| Formula | Symmetry | Case | Functional | Remark | Result |
|---|---|---|---|---|---|
| tetragonal W2RhAg | P4/mmm | - | PBEsol | - | density of states N(E) averaged over approximately EF ± 0.4 eV 0.828 states/eV per atom |
| orthorhombic Nb2Pd3Pt3 | Pmmm | 1 + 1 superlattice | BLYP | doubtful: it includes the strain energy of another functional's geometry | ΔEf -0.49 eV per atom |
| tetragonal Ti4NiPt | P4/nmm | 2 + 2 superlattice | PBEsol | - | ΔEf -0.50 eV per atom |
| Pt3Rh3Mg4In2 | P4/mmm | 1 + 1 superlattice | r²SCAN | - | volume per atom 15.7 Å³/atom |